With PET-OMat-S (machine-learned potential), we obtain for ordered W<sub>0.75</sub>Mo<sub>0.25</sub> in Cmmm a volume of 16 Å³/atom.